{"compound": "hydroxylated α-cristobalite SiO₂(101) (single silanols, 4.9 OH/nm²)", "system": "band of the Hf-O stretch of OH bonded to Hf (one mode per cell) at the reacting site after the step Hf-O-H* + ZnEt2 → Hf-O-ZnEt* + C2H6 (earlier: HfCl4 binds at O-H and loses Cl as HCl, then H2O replaces the grafted group's Cl with OH, releasing HCl (three times)), 1.6 nm² surface cell", "method": "PBEsol", "remark": "not checked against measurements; another conformer than in r2SCAN+rVV10; the product may have lower forms; less sure, as it couples to atoms that were held", "infrared intensity I_⊥ (per cell, field perpendicular to the surface plane) [km/mol]": 3.7}